## Sc2SnN [R-3m], (11-20)-oriented surface, slab thickness = 8.2 Å
optB88-vdW results
vacuum work function: 3.49 eV